Simulation summary

When Fe2RuOsP8 [C2/m] is calculated with SevenNet-0+D3(BJ) (machine-learned potential) (remark: without LO-TO splitting), the highest phonon wavenumber at q = 0 (without LO–TO splitting) is 426 cm-1.
We ran DFT (PBEsol) on AlGaNP [Pmc21] and found that its lowest optical phonon frequency at Γ (imaginary shown as negative) is 102.2 cm-1, its average lattice thermal conductivity at 300 K is 32.81 W/m-K and its mean κ_lat of the monoisotopic crystal at T = 300 K is 33.50 W/m-K.
When PdFrH [Cmcm] is calculated with r2SCAN+rVV10, the effective mass of electrons is 0.55 m₀.
When SnHfO [P3m1] is calculated with vdW-DF3-opt2, the DOS within ~0.2 eV of EF is 0.290 states/eV per atom and the average electron speed at the Fermi level is 7.099 10⁵ m/s.